1. orthorhombic KCs₃I₄ (space group Cmmm): r2SCAN-L formation energy -1.80 eV/atom